Simulation summary

We ran r2SCAN on Y$_{2}$CdSiO$_{6}$ (space group R$\bar{3}$, no. 148) and found that its low-frequency dielectric constant is 17.2.
We ran HSE06 on niobium molybdenum silicide (NbMoSi$_{4}$) (space group C2/m, no. 12) (under 4.5 GPa) and found that its calculated band gap is 0.00 eV.